Computed values

Calculations on Ti4MgC2P (space group No. 187) with r²SCAN+SOC yield a formation energy from the elements of -0.9 eV atom⁻¹.
Calculations on LiH (space group R3m) with BEEF-vdW yield a calculated minimum vertical band gap of 3.708 eV.